Calculated properties

reaction Ni(iPr-amd)2* → Ni(CH3CH(CH3)NC(CH3)NC(CH3)CH3)(iPr-amd)* + H* on Al/Ni-terminated NiAl(110) precovered with 21.9 Ni per nm², 1.64 nm² cell, iPr-amd: N,N'-diisopropylacetamidinate by harmonic transition-state theory on optB88-vdW//rev-vdW-DF2 (remark: the same calculation in rev-vdW-DF2 missed its lab check on clean surfaces' barriers; the program warned about an electronic state; may be too fast, as any rise to the separated fragments isn't counted) → log10 k_fwd (s⁻¹) at 200 °C 1.3, log10 k_fwd (s⁻¹) at 300 °C 3.3, log10 k_fwd (s⁻¹) at 400 °C 4.8
Ir(acac)(CO)2 adsorbed on Al-precovered Ir(211) (4.4 Al/nm²), 1.82 nm² cell, acac: acetylacetonate by RPBE//rev-vdW-DF2 (remark: the same calculation in rev-vdW-DF2 missed its lab check on clean surfaces; an adsorbed state may be short-lived) → surface binding energy of the adsorbate, Eb (negative if bound) -1.77 eV, coverage-induced change in adsorption energy from the clean surface (positive if weaker) 0.21 eV
rock salt Al0.67Sc0.33N with P on 4.17% of the anion sites, stress-free, one quasi-random Al32Sc16P2N46 cell by HSE06 on r2SCAN+rVV10 geometries (remark: the same calculation in r2SCAN+rVV10 missed its lab check) → E − Ewz 187.9 meV per formula unit
adsorbate-free wurtzite-type ZnO(10-10), surface Zn atom (bonded to 3 O, and to F of the adsorbate; level with the adsorbate-free surface's top heavy atom; Zn-O 1.93 to 2.08 Å, Zn-adsorbate F 1.94 Å) beside reacted HF (split into F (on Zn) and H (on O)), coverage 0.75 per nm² by PBEsol ΔSCF on r2SCAN+rVV10 geometries (remark: its lab check passed, but had no case like this; its calibration, in a metal, may not carry over; other products may be lower) → BE(Zn 2p3/2) relative to E_vac of the surface prior to adsorption (single-line experimental calibration) 1026.76 eV